Si$_{4}$O$_{5}$N$_{2}$ on (001) silicon, added Cl atom (bonded to 1 Si at 2.07 Å; 4.3 Å into the amorphous Si4O5N2 from the interface) at a Si dangling bond (backed by two N and one O) with added Cl (charge 0; 4.2 Å into the amorphous Si4O5N2 from the interface) in a stack by PBEsol ΔSCF on HSE06 geometries (remark: atoms' shifts narrowly missed their lab check; one small model of the interface) -> Cl 2p3/2 BE (vs. Si VBM, calibrated to one measured peak) 199.30 eV
solid Ru(C10H18N2P)(C5Me5) (C10H18N2P has SMILES CC(C)(C)c1n[n-]c(C(C)(C)C)p1), molecular crystal, space group C2/c, 4 formula units per primitive cell by rev-vdW-DF2 (remark: this method missed its lab check on differences between like compounds; this functional's sublimation energies depend on the pseudopotentials) -> static energy of sublimation ΔE$_{sub}$, phonons and molecular vibrations excluded 127.8 kJ/mol, ΔH$_{subl}$ at 298 K (est., static energy less 2RT) 122.8 kJ/mol, cohesive energy of the crystal relative to unrelaxed molecules 131.0 kJ/mol, monomer relaxation energy E(optimized) − E(crystal geometry) -3.3 kJ/mol
aluminium nitride (P6$_{3}$mc), Sc_Al at an a-type edge threading dislocation, Burgers vector 1/3⟨11-20⟩, line along [0001], glide plane (1-100), core structure: 4 ring, one defect per 10.0 Å of line by r²SCAN -> shortest interatomic distance to Sc at the core in charge state 0 2.19 Å, net atomic charge of Sc at the dislocation core from Löwdin population analysis, charge state 0 1.31 e, distance from the dislocation core center to the most stable site, q = 0 0.4 Å, percentage excess in Voronoi volume, in the pristine core, at its preferred site in charge state 0 8.5 %
reactant complex for gas-phase oxidative addition of PH$_{3}$ to Rh(CH$_{2}$CHCH$_{2}$)(CO)$_{2}$ to give RhH(CH$_{2}$CHCH$_{2}$)(PH$_{2}$)(CO)$_{2}$, singlet by r2SCAN-D4//ωB97X-D3(BJ) (remark: not checked against measurements) -> H(298 K) − ΣH(free reactants, 298 K) -48.7 kJ/mol